Calculated properties

1. gaseous Cu(OH)(iPr-amd), name: (N,N'-diisopropylacetamidinato)(hydroxo)copper: G0W0@ωB97X-D3(BJ)//ωB97X-D3(BJ) (remark: not checked against measurements) electron binding energy of occupied level 55, numbered downward from the highest with degenerate levels taken together 29.2 eV